crystal & space group & system & functional & remark & result & lab value \\
\hline
Si(100)-(2×1), with one OH and one H on each dimer, and every OH on the same side of the row & - & Al atom (bonded to 3 Cl, and to O of the surface) of intact adsorbed AlCl3, coverage 0.85 per nm² & HSE06 ΔSCF on r2SCAN+rVV10 geometries & not checked against measurements & core-level Al 2p3/2 binding-energy shift (relative to Al bonded to 3 Cl in gaseous AlCl3) -3.00 eV & - \\
InGaZnO4 (amorphous) & - & Zn atom (bonded to 3 O; to 4 O without the defect; 2.32 Å from the defect) at an O vacancy (charge 0; the missing O was bonded to 1 In, 1 Ga and 2 Zn; nearest metals Zn at 1.5 Å, Ga at 2.0 Å, Zn at 2.3 Å, In at 2.9 Å and Ga at 3.3 Å) & HSE06 on r2SCAN geometries & such values missed their lab check; a learned potential made the glass & quadrupole coupling C_Q of ⁶⁷Zn 50.7 MHz & - \\
α-cristobalite SiO2(101) with 4.9 Q³ silanols/nm² & - & C atom (in C4H10Al; bonded to 3 H and C; 1.5 Å above the adsorbate-free surface's top heavy atom) of the adsorbed product of the step O-H* + AlEt3 → O-AlEt2* + C2H6, 0.61 nm⁻² coverage & r2SCAN on r2SCAN+rVV10 geometries & the product may have lower forms & Bader charge of C (ground state) 0.09 e; Bader charge of C (with the core hole, counting its charge) -1.07 e; adsorbate's gain of Bader electrons with the core hole (which overstates the charge transfer) 0.06 & - \\
Si0.5Ge0.5(100) 2×1 with a single Cl bonded to each dimer atom & - & etch step Cl2(g) → Cl (held as an anion, near the surface but with no covalent bond to it) + Cl (on the site's own Si and its neighbour Ge), with the surface's Si-Ge parted (the first reaction of Cl2 near the Si-Si back bond of (*Ge)(*GeCl)(*Si)SiCl), surface unit cell of 1.22 nm² & transition-state theory on HSE06-D3(BJ)//r2SCAN+rVV10 with a ωB97M-V cluster correction & r2SCAN+rVV10 missed its lab check on barriers; another bond may react more easily; one random arrangement of the alloy & log10 of the rate of crossing the barrier in s⁻¹ (from the gas at 1 Torr, per free site, 25 °C) -10.8; log10 of the rate of crossing the barrier in s⁻¹ (from the gas at 1 Torr, per free site, 250 °C) -5.1; log10 of the rate of crossing the barrier in s⁻¹ (from the gas at 1 Torr, per free site, 600 °C) -1.9; log10 of the rate constant of crossing the barrier in s⁻¹ (from the adsorbed state, 25 °C) -3.6; log10 of the rate constant of crossing the barrier in s⁻¹ (from the adsorbed state, 250 °C) 3.0 & - \\
beta-Si3N4 & P63/m & Ti on Si's site next to interstitial H, charge -1, atom: Si with 4 N at 1.65 to 1.74 Å, 3.0 Å from the defect & HSE06 ΔSCF on r2SCAN geometries & such values missed their lab check; the frozen core may make Si's shifts 10 to 20% too large & core-level Si 2p binding-energy shift (relative to the perfect crystal) -1.00 eV & - \\
YCu & Pm-3m & r2SCAN structure & HSE06 & - & mean Fermi velocity 7.51 ×10⁵ m/s & - \\
B1-TaN(111)/fcc-Ir(111) interface with Ta-terminated TaN & - & stacking from bottom to top, 3:4 coincidence cell, strain ≤ 0.5%, close-packed rows rotated by 30° from one crystal to the next & r²SCAN & this method missed its lab check; an idealized interface & work of adhesion (between the lower TaN and the upper Ir) 6.12 J/m² & - \\
diamond-cubic Ge & - & Ru(Ge) defect, N_defect = 1E+20 cm-3, zero defect charge & PBEsol (partly with r2SCAN force constants) + T-matrix and Boltzmann transport & the same calculation in r2SCAN missed its lab check; from a small supercell, whose images affect the defect strongly; the host's gap nearly or wholly closes in this functional; sensitive to a small gap between the defect's levels & reduction of the lattice thermal conductivity at 300 K 24 %; added thermal resistivity at 300 K 6.2 m K/kW & - \\
BC on Mo(321) & - & - & optB88-vdW//rev-vdW-DF2 & the same calculation in rev-vdW-DF2 missed its lab check & formation energy (against BH3(g), CH4(g) and H2(g)) -0.69 eV & - \\
reaction Ru(cymene)(chd)* → Ru(cyclo[CH2CHCHCHCHCH])(cymene)* + H* on Ru(0001) precovered with 5.0 H per nm² & - & 1.59 nm² cell, chd: 1,3-cyclohexadiene, cymene: p-cymene & rev-vdW-DF2 & this method missed its lab check on clean surfaces' barriers; the search may have missed a lower arrangement of the layer; any barrier to entering the layer is left out & energy of the transition state relative to the gas-phase reactant -0.91 eV & - \\
WN & Pm-3m, No. 221 & - & r2SCAN+rVV10 on rescaled r2SCAN geometries & - & formation energy -0.51 eV per atom & WN (δ, WC-type, P-6m2): formation enthalpy = -24.5 kJ/mol (298 K) \\
a-HfO2 with an OH site density of 6.7 sites/nm² & - & reaction O-[C3H7Cl2Si]* + Hf(NMe2)4 → O-Hf(NMe2)3* + [C3H7Cl2Si]NMe2* (Hf(NMe2)4 = tetrakis(dimethylamido)hafnium) at a full inhibitor layer of trichloro(propyl)silane (bound by Si(nPr)Cl3 + H* → SiC3H7Cl2* + HCl; 2.5 per nm²), 10 Pa gas pressure, 1.19 nm² cell & transition-state theory on HSE06-D3(BJ)//r2SCAN+rVV10 & not checked against measurements; one patch of a glass that a learned potential made; with estimated vibrations & log10 of the rate constant of the reaction from the adsorbed state in s⁻¹ (250 °C) -19.1 & - \\